Calculated properties

tetragonal MoSi<sub>2</sub> in I4/mmm, #139, freestanding [100]-oriented nanowire, 0.46 nm in diameter,, longitudinal transport at 300 K, one 4-atom Mo<sub>2</sub>Si<sub>2</sub> unit per period by r2SCAN meta-GGA (remark: not checked against measurements; magnetic here, unlike the bulk, perhaps spuriously; functionals differ widely on its moments; another spin state competes) → ballistic conductance (Fermi level shifted by -0.2 eV) 3.04 G₀, ballistic conductance (Fermi level shifted by -0.1 eV) 2.04 G₀, ballistic conductance (Fermi level shifted by +0.1 eV) 1.84 G₀, ballistic conductance (Fermi level shifted by +0.2 eV) 2.00 G₀
adsorbed CH on Ru(10-15) by rev-vdW-DF2 → net Bader charge on the adsorbate -0.59 e, work function change on adsorption (one adsorbate per 1.35 nm²) -0.05 eV, highest harmonic wavenumber of the adsorbate 2899 cm-1
single Mo atom adsorbed on Rh(110) by transition-state theory on r2SCAN+rVV10 with PBEsol's prefactor (remark: this method missed its lab check on barriers; the adatom is metastable, as it's lower once it enters or rearranges the surface; the slab's magnetism may be an artefact; the prefactor is assumed, and may be tenfold off) → rate per path of exchange with a surface atom (25 °C) 2.9e+06 s⁻¹, rate per path of exchange with a surface atom (100 °C) 4.4e+07 s⁻¹, rate per path of exchange with a surface atom (250 °C) 9.4e+08 s⁻¹, rate per path of exchange with a surface atom (400 °C) 5.2e+09 s⁻¹
gaseous Ni(EtCp)H, name: (ethylcyclopentadienyl)hydridonickel by B2GP-PLYP-D3(BJ)//ωB97X-D3(BJ) (remark: not checked against measurements; spin-contaminated) → adiabatic ionization energy 7.69 eV
non-crystalline Si<sub>3</sub>N<sub>4</sub> with 4.3 surface NH<sub>2</sub> and 4.3 surface NH per square nanometer, reaction N-H* + ZrCp(NMe2)3 → N-Zr(NMe2)3* + CpH (ZrCp(NMe2)3 = (cyclopentadienyl)tris(dimethylamido)zirconium), 1.16 nm² periodic slab model by r2SCAN+rVV10 (remark: includes a surface proton's move; its edge-sharing tetrahedra may be unusually reactive; one patch of a glass that a learned potential made; the slab has a lower form) → length of the new Zr-N bond in the product 2.53 Å
the aqueous cleavage of the Si-O bond of Si(OH)3-OSi(OH)3 (a cluster model of SiO2) by H3PO4 with H3O⁺, 3 further explicit waters, etchant at 1 mol/L, its parts already together, associative path by PBE0-D3(BJ)/SMD//B3LYP-D4 (remark: this method missed its lab check) → Gibbs energy of the reactant complex relative to the separated reactants (25 °C) 4.7 kJ/mol, Gibbs energy of the first transition state relative to the separated reactants (Si-O forms and H transfer, 25 °C) 53.0 kJ/mol, Gibbs energy of the intermediate relative to the separated reactants (adduct, 25 °C) 26.8 kJ/mol, Gibbs energy of the second transition state relative to the separated reactants (Si-O breaks and 2 H transfers, 25 °C) 55.6 kJ/mol, Gibbs energy of the product complex relative to the separated reactants (25 °C) 16.1 kJ/mol
c-Si, Se<sub>Si</sub>–V<sub>Si</sub> complex, charge +1, spin 1/2, about Cs symmetry, nucleus: Si with 3 Si at 2.34 Å, with the most spin by HSE06 hybrid DFT (remark: the isotropic part lacks core polarization) → isotropic ²⁹Si hyperfine coupling a -299 MHz, axial ²⁹Si hyperfine coupling b (A∥ = a + 2b) -57.1 MHz
pristine, atomically flat bcc Mo(111), 1×1 surface unit cell by PBEsol + Boltzmann transport (remark: the same calculation in r2SCAN missed its lab check) → diffuseness 1 - p of electron scattering (share of drift momentum lost, 0 if specular) 0.940, added resistivity times thickness per surface of a thick film 10.58 μΩ cm nm, diffuseness 1 - p of electron scattering (share of drift momentum lost, 0 if specular) (before relaxation) 0.891, added resistivity times thickness per surface of a thick film (if it were fully diffuse) 11.25 μΩ cm nm
Si-N bond breaking in silicon nitride (modeled by the cluster SiF<sub>3</sub>-N(SiH<sub>3</sub>)<sub>2</sub>) by H2O with assistance from F⁻ in aqueous solution, plus 3 explicit H2O, etchant conc. 1 M, proceeding associatively by r2SCAN-D4/SMD//B3LYP-D4 (remark: this method missed its lab check; in ωB97M-V/SMD it lies below a neighboring minimum, so is no barrier from that side) → Gibbs energy of the third transition state relative to the separated reactants (2 H transfers, 25 °C) 2.1 kJ/mol, Gibbs energy of the fifth transition state relative to the separated reactants (H transfer, 25 °C) -1.2 kJ/mol, Gibbs energy of the sixth transition state relative to the separated reactants (Si-N breaks, 25 °C) -3.6 kJ/mol
ZrN in Fm-3m, Ti migration by the interstitial mechanism by r2SCAN meta-GGA → Bader charge of Ti (at the transition state) 1.04 e, magnetic moment of Ti (at the transition state) 0.0 μB, relaxation volume (at the transition state) 21.1 Å³, shortest Ti-N distance (at the transition state) 1.93 Å, shortest Ti-Zr distance (at the transition state) 2.10 Å
initially bare CoSi2(111), ending in a Si-Co-Si trilayer, after adsorbing 3.6 F per nm², in-plane supercell area: 1.10 nm2 by rev-vdW-DF2//r2SCAN+rVV10 → work function 5.89 eV, change in work function from the unmodified surface 0.60 eV
amorphous HfO<sub>2</sub> surface bearing 6.7 OH groups per nm², H2O adsorbed on a full inhibitor layer of 3-hexyne (bound by hexyne + H* → C6H11*; 2.5 per nm²), 1.19 nm² periodic slab model by transition-state theory on HSE06-D3(BJ)//r2SCAN+rVV10 (remark: r2SCAN+rVV10 missed its lab check on layers' densities and losses; one patch of a glass that a learned potential made) → Arrhenius activation energy of molecular desorption (250 °C) 0.78 eV, log10 of the rate constant of molecular desorption in s⁻¹ (150 °C) 7.3, log10 of the rate constant of molecular desorption in s⁻¹ (250 °C) 9.0, log10 of the rate constant of molecular desorption in s⁻¹ (350 °C) 10.2, log10 of the rate constant of molecular desorption in s⁻¹ (450 °C) 11.1
HF on α-cristobalite SiO<sub>2</sub>(101) with 4.9 F/nm², intact molecule, surface coverage 0.61 nm^-2 by rev-vdW-DF2//r2SCAN+rVV10 (remark: not checked against measurements) → adsorption energy (negative if bound) -0.19 eV
gas-phase dissociative electron attachment e⁻ + SbH2Et → SbH2⁻ + C2H5 by CCSD(T)//ωB97X-D3(BJ) (remark: not checked against measurements) → thermochemical threshold energy at 0 K 0.91 eV
corundum-type Ga<sub>2</sub>O<sub>3</sub>, Ni<sub>Ga</sub> by DD-RSH-CAM (remark: less sure for a partly filled d or f shell; the carriers may be the host's own; a charge may not be stable; the host's gap may be too wide; this method missed its lab check) → transition level above valence band (+3/+2) 0.97 eV, transition level below conduction band (+3/+2) 4.93 eV, transition level above valence band (+2/0) 1.33 eV, transition level below conduction band (+2/0) 4.57 eV
reaction YBr(g) + e⁻ → Y⁺(g) + Br⁻(g) + e⁻ by B2GP-PLYP-D3(BJ)//ωB97X-D3(BJ) (remark: not checked against measurements; a ground state's spin is unsure) → thermochemical threshold energy at 0 K 7.55 eV
wz-Al<sub>0.75</sub>Sc<sub>0.25</sub>N with a cation-site In concentration of 16.7%, zero external stress, random alloy modelled by one Al<sub>28</sub>Sc<sub>12</sub>In<sub>8</sub>N<sub>48</sub> SQS by DFT (PBEsol) (remark: the same calculation in r2SCAN+rVV10 missed its lab check) → optical permittivity perpendicular to c 5.59, optical permittivity along c 5.89
amorphous InGaZnO<sub>4</sub> with a low mass density of 5.53 g cm⁻³, O atom (neighbours Ga at 1.84 Å (which has 4 O), Zn at 2.04 Å (5 O), In at 2.15 Å (5 O), In at 2.50 Å (5 O); 2.38 Å from the defect) at an O vacancy holding one H (charge +1; as H on metal; the missing O was bonded to 3 Ga and 1 Zn; nearest metals Ga at 2.1 Å, Zn at 2.2 Å, Ga at 2.4 Å, Ga at 2.5 Å and Ga at 3.1 Å) by HSE06 on r2SCAN geometries (remark: such values missed their lab check; a learned potential made the glass; the structure isn't a minimum in HSE06) → quadrupole coupling C_Q of ¹⁷O 3.76 MHz, field-gradient asymmetry η 0.70
adatom of iridium on the Ir–Si-terminated (010) facet of IrSi in the MnP structure, ideal truncation of the bulk crystal by r2SCAN meta-GGA (remark: this method missed its lab check on pure metals' adatoms; the perfect crystal would probably distort at 0 K; a lower path may exist; may include the magnetism of the slab's underside; uses lower magnetic states in which it wasn't relaxed; this ideal face wouldn't be stable in equilibrium; the crystal distorts easily, so it may depend on the cell) → migration barrier (across [100]) 2.49 eV
gas-phase dissociative electron attachment e⁻ + SnF4(NHMe2) → SnF3(NHMe2) + F⁻ by ωB97M-V//ωB97X-D3(BJ) (remark: not checked against measurements) → thermochemical threshold energy at 0 K 1.44 eV
Lu-doped rocksalt Al<sub>0.67</sub>Sc<sub>0.33</sub>N with 12.5% of the cation sites substituted, zero external stress, random alloy modelled by one Al<sub>26</sub>Sc<sub>16</sub>Lu<sub>6</sub>N<sub>48</sub> SQS by r2SCAN meta-GGA (remark: the same calculation in r2SCAN+rVV10 missed its lab check) → energy relative to the wurtzite phase 141.3 meV per formula unit
rhombohedral LaRh<sub>3</sub> in R-3m, #166, cell and coordinates from the r²SCAN meta-GGA by PBEsol + Boltzmann transport with a constant mean free path (remark: the same calculation in r2SCAN missed its lab check) → ordinary weak-field Hall coefficient at 295 K (negative if electron-like) (field along a) 0.278 ×10⁻¹⁰ m³/C, ordinary weak-field Hall coefficient at 295 K (negative if electron-like) (field along c) 0.857 ×10⁻¹⁰ m³/C, ordinary weak-field Hall coefficient at 295 K (negative if electron-like) (averaged over directions) 0.471 ×10⁻¹⁰ m³/C
self-trapped holes (a peroxide at charge +2) in amorphous In-Ga-Zn oxide (In:Ga:Zn = 2:1:3), on atoms within a few Å of an O site at the top of the valence band, originally bonded to Zn at 1.93 Å, Zn at 1.95 Å, Zn at 2.00 Å, In at 2.52 Å by HSE06 (relaxed in HSE06) (remark: a learned potential made the glass; not checked against measurements, and a related check on crystals missed; one site in one model) → effective correlation energy U -0.61 eV
non-polar orthorhombic (Pbcn) HfO2 with Sn on 37.5% of the cation sites, stress-free, one quasi-random Hf20Sn12O64 cell by DFT-LDA (remark: not checked against measurements; the monoclinic phase is strongly distorted) → energy relative to the monoclinic phase 19.6 meV per formula unit